Simulation summary

[r2SCAN meta-GGA] N4Ti3 in #221: enthalpy of formation = -1.42 eV per atom